First-principles data

Compound	Case	Functional	Remark	Substrate workfunction (WF) before SAM deposition [eV]
Re(0001) (clean surface)	ordered monolayer of the carboxylic acid C19H38O2 (R-COOH → RCOO* + ½ H2, R = octadecyl), molecular coverage 4.36 nm⁻², 2 per periodic cell	optB88-vdW on rev-vdW-DF2 geometries	not checked against measurements; noisy by about 0.05 eV	5.26
Ta(110) (clean surface)	ordered monolayer of the carboxylic acid C13H23F3O2 (R-COOH → RCOO* + ½ H2, R = 12,12,12-trifluorododecyl), molecular coverage 4.35 nm⁻², 1 per periodic cell	BEEF-vdW on rev-vdW-DF2 geometries	not checked against measurements	5.01
bare RuAl(110)	ordered monolayer of the alkyne C20H38 (R-C≡CH → RCC* + ½ H2, R = octadecyl), 3.19 molecules per nm², 2 per cell	optB88-vdW on rev-vdW-DF2 geometries	not checked against measurements; r2SCAN+rVV10's magnetism here may be an artefact; noisy by about 0.05 eV	4.92
Ti(0001) (clean surface)	ordered monolayer of the phosphonic acid C4H11O3P (R-PO(OH)2 → RPO3H* + ½ H2, R = butyl), molecular coverage 3.85 nm⁻², 2 per periodic cell	rev-vdW-DF2	not checked against measurements; r2SCAN+rVV10's magnetism here may be an artefact	4.58
bare Rh(111)	ordered monolayer of the alkyne C20H38 (R-C≡CH → RCC* + ½ H2, R = octadecyl), 4.02 molecules per nm², 1 per cell	optB88-vdW on rev-vdW-DF2 geometries	not checked against measurements; noisy by about 0.05 eV	5.45
Al(111) (clean surface)	ordered monolayer of the sulfonic acid C4H10O3S (R-SO3H → RSO3* + ½ H2, R = butyl), molecular coverage 4.84 nm⁻², 1 per periodic cell	r2SCAN+rVV10 on rev-vdW-DF2 geometries	not checked against measurements	4.21
Ir(111) (clean surface)	ordered monolayer of the alcohol C12H26O (R-OH → RO* + ½ H2, R = dodecyl), molecular coverage 4.49 nm⁻², 2 per periodic cell	optB88-vdW on rev-vdW-DF2 geometries	not checked against measurements; noisy by about 0.05 eV	5.77
Cu(110) (clean surface)	ordered monolayer of the amine C10H6F17N (R-NH2 → RNH2*, R = 1H,1H,2H,2H-perfluorodecyl), molecular coverage 2.79 nm⁻², 1 per periodic cell	optB88-vdW on rev-vdW-DF2 geometries	not checked against measurements; noisy by about 0.05 eV	4.76